Task: estimate the r²SCAN+rVV10 result for BaAu4Bi2 [I4/mmm].
Answer: field gradient Vzz (Ba) 0.39 ×10²¹ V/m², field gradient's asymmetry (Ba) 0.00, quadrupole coupling size (Ba) 2.25 MHz, highest NQR line (Ba) 1.13 MHz, field gradient Vzz (Au) -8.60 ×10²¹ V/m² and field gradient's asymmetry (Au) 0.15

Q: What does r2SCAN give for Y3AuAl3 [C2/m]?
A: The field gradient Vzz (Au) is 18.8 ×10²¹ V/m², the field gradient's asymmetry (Au) is 0.09, the quadrupole coupling size (Au) is 248 MHz and the highest NQR line (Au) is 124 MHz.

Q: What does r2SCAN give for Ti4IrIn [C2/m]?
A: The field gradient Vzz (Ir) is -16.7 ×10²¹ V/m², the field gradient's asymmetry (Ir) is 0.38, the quadrupole coupling size (Ir) is 330 MHz and the highest NQR line (Ir) is 169 MHz.

Task: estimate the r2SCAN result for BaAg2Au4 [I4/mmm].
Answer: field gradient Vzz (Au) -16.3 ×10²¹ V/m² and field gradient's asymmetry (Au) 0.72

Q: What does r2SCAN give for Ca6AuIn5 [Cmmm]?
A: The field gradient Vzz (Au) is -5.56 ×10²¹ V/m², the field gradient's asymmetry (Au) is 0.46, the quadrupole coupling size (Au) is 73.5 MHz and the highest NQR line (Au) is 38.0 MHz.

Q: What does r2SCAN give for CaPdPt [Imma]?
A: The field gradient Vzz (Pt) is -25.1 ×10²¹ V/m² and the field gradient's asymmetry (Pt) is 0.04.

Q: What does r2SCAN give for FePd5Pt2 [Pbam]?
A: The field gradient Vzz (Pt) is 1.84 ×10²¹ V/m² and the field gradient's asymmetry (Pt) is 0.84.

Task: estimate the r²SCAN+rVV10 result for C12H6HgI2N2O2 [Cc].
Answer: field gradient Vzz (Hg) 31.3 ×10²¹ V/m², field gradient's asymmetry (Hg) 0.46, quadrupole coupling size (Hg) 293 MHz and highest NQR line (Hg) 152 MHz

Q: What does r2SCAN give for Zr3IrPt2Al3 [P-62m]?
A: The field gradient Vzz (Ir) is -13.6 ×10²¹ V/m² and the field gradient's asymmetry (Ir) is 0.00.

Task: estimate the r²SCAN+rVV10 result for Cs3Hg2CdBr9 [P-3m1].
Answer: field gradient Vzz (Hg) -0.24 ×10²¹ V/m², field gradient's asymmetry (Hg) 0.00, quadrupole coupling size (Hg) 2.23 MHz and highest NQR line (Hg) 1.12 MHz

Q: What does r2SCAN give for GaOsO4 [I41md]?
A: The field gradient Vzz (Os) is -9.96 ×10²¹ V/m² and the field gradient's asymmetry (Os) is 0.80.

Q: What does r2SCAN give for CaYPt4 [F-43m]?
A: The field gradient Vzz (Pt) is -23.8 ×10²¹ V/m² and the field gradient's asymmetry (Pt) is 0.00.

Q: What does r2SCAN give for Ti2Pt9Au [P4/mmm]?
A: The field gradient Vzz (Au) is 6.10 ×10²¹ V/m² and the field gradient's asymmetry (Au) is 0.00.

Task: estimate the r2SCAN result for La3Pd4Au2 [C2/m].
Answer: field gradient Vzz (Au) 21.7 ×10²¹ V/m², field gradient's asymmetry (Au) 0.69, quadrupole coupling size (Au) 287 MHz and highest NQR line (Au) 155 MHz

Task: estimate the r2SCAN result for SrIrGa3 [Cmcm].
Answer: field gradient Vzz (Ir) -9.30 ×10²¹ V/m² and field gradient's asymmetry (Ir) 0.78

Task: estimate the r2SCAN result for IrGeAs [P21/c].
Answer: field gradient Vzz (Ir) 33.7 ×10²¹ V/m², field gradient's asymmetry (Ir) 0.66, quadrupole coupling size (Ir) 665 MHz and highest NQR line (Ir) 356 MHz